{"compound": "Sn_Ga with added H near the a-HfO2/a-InGa3Zn2O8 interface", "system": "1.2 Å into the amorphous InGa3Zn2O8 from interface 1", "method": "HSE06", "remark": "one site in one model; includes a wider rearrangement of the stack; not checked against measurements", "binding energy of H relative to interstitial H at 4.9 Å into the amorphous InGa3Zn2O8, positive for bound, EF at the a-InGa3Zn2O8 VBM [eV]": -0.04, "E_bind (> 0 if bound) relative to interstitial H 4.9 Å into amorphous InGa3Zn2O8, EF at mid-gap (a-InGa3Zn2O8) [eV]": -0.04, "energy to release H to an interstitial site 4.9 Å into amorphous InGa3Zn2O8, Fermi level at the CBM of amorphous InGa3Zn2O8 [eV]": -0.04}
{"compound": "cubic GaP", "system": "V(P)-Te(P) associate, charge +1, spin 1/2, about C1 symmetry, nucleus: P with 4 Ga at 2.35 to 2.43 Å, 5.78 Å from the atom with the most spin", "method": "r2SCAN on HSE06 geometries", "remark": "this charge is never the stable one; the isotropic part lacks core polarization", "isotropic ³¹P hyperfine coupling constant [MHz]": 123, "dipolar ³¹P hyperfine coupling T (A∥ = A_iso + 2T) [MHz]": 7.95}
{"compound": "gas-phase ligand exchange MoHCp(CO)3 + AlCl3 → MoHCl(CO)3 + AlCpCl2", "method": "r2SCAN-D4//ωB97X-D3(BJ)", "remark": "not checked against measurements", "ΔH of reaction at 298 K [kJ/mol]": 171.0}
{"compound": "monoclinic ZrO2", "system": "Ga(Zr)-F(O) associate, charge 0, on the O site with 3 Zr at 2.05 to 2.16 Å", "method": "r²SCAN", "remark": "such values missed their lab check, which had only other elements", "ΔEB(Zr 3d) w.r.t. perfect bulk (initial-state approx., 1 atom, 3.0 Å from defect center) [eV]": 0.00, "ΔEB(Zr 3d) w.r.t. perfect bulk (initial-state approx., 1 atom, 3.2 Å from defect center) [eV]": 0.26, "ΔEB(Zr 3d) w.r.t. perfect bulk (initial-state approx., 1 atom, 3.8 Å from defect center) [eV]": -0.10}
{"compound": "amorphous InGaO_x (In/Ga = 2/1)", "system": "O atom (bonded to 4 In; 3.95 Å from the defect) at an O vacancy (charge +2; the missing O was bonded to 4 In; nearest metals In at 2.3 Å, In at 2.3 Å, In at 2.5 Å, In at 2.7 Å and Ga at 3.8 Å)", "method": "r²SCAN", "remark": "such values missed their lab check; a learned potential made the glass", "electric quadrupole coupling constant C_Q of the O-17 nucleus [MHz]": -2.44, "quadrupolar asymmetry parameter ηQ": 0.73}
{"compound": "hafnon (HfSiO4)", "system": "Si(Hf)-Al(Si) associate, charge 0, spin 1/2, about C1 symmetry, nucleus: O with 1 Si at 1.63 Å and 2 Hf at 2.13 to 2.24 Å, 4.92 Å from the atom with the most spin", "method": "HSE06", "remark": "a lower, rearranged state exists; the sign means little, as η is near 1", "CQ(¹⁷O) [MHz]": -2.79, "electric field gradient asymmetry parameter": 0.90}
{"compound": "Si(100)-(2×1), with one H on each dimer atom", "system": "band of the N-C stretch of CH2 bonded to C and N (mixed with the rock of CH3 bonded to C; the higher in wavenumber of 2 such; one mode per cell) at the reacting site after the step Si-H* + Hf(NEt2)4 → Si-Hf(NEt2)3* + HNEt2, 1.2 nm² cell", "method": "r2SCAN+rVV10", "remark": "the product may have lower forms", "harmonic frequency ω [cm^-1]": 1216}
{"compound": "β-Si3N4", "space_group": "P63/m", "system": "Hf on Si's site next to a vacancy of N, charge -2, spin 1/2, on the N site with 3 Si at a mean 1.74 Å, about Cs symmetry, nucleus: Si with 3 N at 1.80 to 1.82 Å, 2.62 Å from the atom with the most spin, mean of 2 alike", "method": "HSE06", "spin-up minus spin-down electron count in the atom's Voronoi cell [electrons]": 0.099, "s-orbital spin population in the atom's PAW sphere [electrons]": -0.006, "atomic p spin population ρp (PAW sphere) [electrons]": 0.007, "d-projected spin magnetization within the atom's PAW sphere [electrons]": 0.011}